Q: What does r²SCAN+rVV10 give for a film of TiTc(110) on PdSe$_{2}$(001)?
A: The minimum interfacial distance is 2.43 Å and the interface dipole is -0.0110 eV.

Q: What does r²SCAN+rVV10 give for a film of Ni$_{2}$Ge(001) on YOF(0001) (remark: this method failed a lab check: work of separation)?
A: The separation work is 0.592 J/m^2.

Q: What does r²SCAN+rVV10 give for a film of Cd(0001) on PbTi$_{3}$O$_{7}$(001) (remark: this method failed a lab check: work of separation)?
A: The separation work is 0.568 J/m^2.

Q: What does r²SCAN+rVV10 give for a film of RuO$_{2}$(110) on TiC(100)?
A: The separation work is 2.70 J/m^2, the minimum interfacial distance is 1.41 Å and the interfacial contact potential is 0.912 eV.